Computed values

formula	symmetry	method	Kurtz–Perry effective second-harmonic generation coefficient dKP [pm/V]	maximum SHG coefficient d for parallel pump and harmonic polarizations [pm/V]	nonlinear optical Miller delta δM [pm/V]
BaAg2SiSe4	I-42m	DFT-r2SCAN	8.41	11.5	0.047
Se2O2F2	#5	DFT-r2SCAN	16.0	28.2	0.561
Ba3Ti3O6(BO3)2	#189	DFT-r2SCAN	1.46	2.12	0.032
α-Pb3V2O8	C2	DFT-r2SCAN	3.32	5.08	0.052